orthorhombic titanium monosilicide (TiSi) (Cmmm), (010) facet, film thickness 8.3 Å by PBEsol -> surface energy 1.40 J/m²
monoclinic ZrHfSe4 (C2/m), free-standing 2D crystal, 3L by PBE0@PBE (remark: doubtful: the step to a band edge, which was taken from another method's bands, may not hold here) -> calculated smallest direct gap 1.723 eV
tetragonal Al3ScY2La2O12 (P-4) by PBE+rVV10L -> hole mass (harmonic mean over directions) 1.099 m_e
Ga10InAlTe10Se2, free-standing 2D crystal by r²SCAN (remark: doubtful) -> ionization potential 5.47 eV
orthorhombic Zn2CdMgO4 (Amm2), (010) facet, film thickness 3.9 Å by HSE06 (remark: doubtful: the k-mesh, or the interpolation on it, may be too coarse) -> work function 5.82 eV
trigonal Zn3CdS2Se2 (P3m1), (11-20) facet, film thickness 10.0 Å by PBE -> surface energy 0.22 J/m²
monoclinic AlSc5N6 (C2/m) by PET-OMAD-S (machine-learned potential) -> volume 10.7 Å³ per atom
Ni3Sn (Pmmn), (100) surface, 10.5 Å film by r²SCAN -> surface energy 1.58 J/m²
tetragonal Ru3NbTa2 (P4/mmm) by PBEsol -> lattice constant a 3.040 Å, lattice constant c 10.12 Å
Si6GeC3Sn2 (Cm) by PET-OMat-S (machine-learned potential) -> shear modulus (Hill average) 46.17 GPa, Young's modulus (Hill average) 117.8 GPa, highest zone-centre vibration of the computed cell 846.2 cm⁻¹, Poisson's ratio (Hill average) 0.276, longitudinal speed of sound in a polycrystal 6.075 km/s, transverse speed of sound in a polycrystal 3.381 km/s
orthorhombic GeSiO4 (Cmmm), (010) facet, film thickness 12.4 Å by PBE -> ionization potential 7.79 eV
orthorhombic barium monosilicide (BaSi) (Cmcm), (100) facet, film thickness 9.9 Å by PBEsol -> work function 2.69 eV
ScGaN2 (Pmmn), (010) surface, 9.0 Å film by PBE -> surface energy 0.85 J/m²
CsCNS (Pnma) by PBEsol -> calculated widest gap near the Fermi level 4.324 eV, calculated gap between filled and empty levels 4.324 eV
monoclinic NiPt2Te3 (C2/m) by PW91 -> density of states within about 0.4 eV of the Fermi level 0.500 states/eV per atom
trigonal Ga3As2Sb (P3m1), Si-for-Sb substitution (Si_Sb) (site 2 of 2), sublattice concentration 1/6 by PBE -> substitution energy 0.47 eV
double perovskite barium yttrium tantalate (Fm-3m), (110) facet, film thickness 9.0 Å by PBE -> electron affinity 3.00 eV
orthorhombic PtMo (Pmma), (100) facet, film thickness 6.8 Å by PBE -> density of states within about 0.2 eV of the Fermi level 1.165 states/eV per atom
hexagonal zirconium nitride (ZrN) (P63/mmc), (10-10) facet, film thickness 5.5 Å by PBEsol -> mean distance to the nearest neighbour 2.188 Å, distance between the film's outermost nuclei 4.045 Å, shortest distance between two atoms 2.168 Å
rhombohedral GaInSe2 (R3m), free-standing 2D crystal, 1 monolayer by PBE+D3 (remark: doubtful: it includes the strain energy of another functional's geometry) -> formation energy -0.48 eV per atom
monoclinic AlIn4N5 (C2/m) by PET-OMat-S (machine-learned potential) -> volume 12.2 Å³ per atom
trigonal Al2InN2As (P3m1), (11-20) facet, film thickness 5.2 Å by PBEsol -> mean distance to the nearest neighbour 1.988 Å, distance between the film's outermost nuclei 4.586 Å, shortest distance between two atoms 1.819 Å
tetragonal TiZrPbSrO6 (I-4) by r²SCAN (remark: doubtful) -> mean electron effective mass 0.84 electron masses
monoclinic Bi2Cs4AsCl3 (Cm) by MACE-MPA-0 (machine-learned potential) -> volume 49.1 Å³ per atom
WMoS2Se2 (P3m1), neutral S vacancy (next to 3 W), under -1.5% of biaxial strain in the (0001) plane, 24-atom cell by rVV10 -> mean outward shift of the defect site's first shell of neighbours -0.060 Å, largest shift of a host atom 0.071 Å
tetragonal CoYSrO4 (I4mm), (100) facet, film thickness 3.7 Å by r2SCAN+rVV10 -> electron affinity 2.55 eV
hexagonal NbTaN2 (P-6m2), S-for-N substitution (S_N), sublattice concentration 1/24 by PBEsol -> substitution energy 3.49 eV
L12 Au3Ag by EAM (force field) -> shear modulus (Hill average) 32.22 GPa, Young's modulus (Hill average) 90.43 GPa, highest zone-centre vibration of the computed cell 149.3 cm⁻¹, energy of mixing from Ag and Au in the Fm-3m structure -3.974 meV/atom, Poisson's ratio (Hill average) 0.403, longitudinal speed of sound in a polycrystal 3.395 km/s
monoclinic ZrHf3N4 (Cm), neutral Hf-on-Zr antisite defect (Hf_Zr), 40-site supercell, all Δμ = 0 relative to the elemental phases by PBE -> formation energy 0.11 eV
hexagonal Mg3Ag (P63/mmc), (0001) facet, film thickness 4.9 Å by EAM (force field) -> surface energy 0.50 J/m²
cubic Zn4Te3S (P-43m), neutral Zn vacancy (V_Zn), 32-atom simulation cell by PBEsol (remark: doubtful: the moment doesn't fit the electron count, so bands are partly filled on this k-mesh) -> calculated widest gap near the Fermi level 1.038 eV, calculated gap between filled and empty levels 0.000 eV
monoclinic Ge2Si (Cm), Mn-for-Si substitution (Mn_Si), sublattice concentration 1/10 by PBEsol -> net spin moment of the cell 3 μB, largest spin moment on one atom 3.052 μB